Formula, Symmetry, Case, Method, Remark, Net spin on the atom (in its Voronoi cell) [electrons]
diamond cubic Si, Fd-3m, "Sb on Si's site next to a vacancy of Si, charge 0, spin 1/2, about Cs symmetry, nucleus: Si with 4 Si at 2.36 Å, 5.92 Å from the atom with the most spin", PBEsol on HSE06 geometries, the ground state is unsure, 0.016
4H-SiC, -, "vacancy–oxygen complex (V_{Si}–O_{i}), 4H polytype, charge -1, spin 1/2, on the hexagonal site of Si, about Cs symmetry, nucleus: Si with 4 C at 1.84 to 1.90 Å, 1.84 Å from the atom with the most spin", r2SCAN on HSE06 geometries, -, 0.002